crystal & functional & remark & gate electrode EWF [eV] \\
\hline
interface between largely disordered NiPb and a-HfO2, interfacial oxygen 7 nm⁻² & r²SCAN & a learned potential made the glass; this method failed its lab check & 4.975 \\